Simulation summary

Compound, Space group, Theory, "Theoretical direct gap Eg,dir [eV]"
Cl3Rb, R-3m, HSE06, 4.413
CCaCsFO3, P-6m2, PBE0, 6.933